Simulation summary

HSE06 gives the (11-20) surface of RhPtCu2 (R3m) (4.0 Å film) (remark: doubtful: it includes the strain energy of another functional's geometry) a surface energy γ of 1.9 J/m^2.
HSE06 predicts that the (001) surface of InP (P42/mnm) (14.6 Å film) has a surface energy γ of 0.7 J/m^2. Measurements on InP (F-43m) find a surface energy of 0.86 J/m² ((110) face, fracture surface energy).
LDA gives the (100) surface of ZrAg2 (I4/mmm, tetragonal) (8.8 Å film) (remark: doubtful: it includes the strain energy of another functional's geometry) a surface energy γ of 1.9 J/m^2.
HSE06 gives the (010) surface of BaAg2GeS4 (I222) (10.3 Å film) a surface energy γ of 0.3 J/m^2.
r2SCAN+SOC gives the (100) surface of Pt5In (C2/m, monoclinic) (9.2 Å film) (remark: doubtful: it includes the strain energy of another functional's geometry) a surface energy γ of 1.4 J/m^2.
PBEsol predicts that the (010) surface of PbSnSTe (P21/m, monoclinic) (6.5 Å film) has a surface energy γ of 0.4 J/m^2.
PBEsol gives the (001) surface of TaNiB (Cmcm, orthorhombic) (6.1 Å film) a surface energy γ of 3.5 J/m^2.
HSE12s gives the (110) surface of RhPdZnAl (P4mm, tetragonal) (4.3 Å film) (remark: doubtful: it includes the strain energy of another functional's geometry) a surface energy γ of 1.7 J/m^2.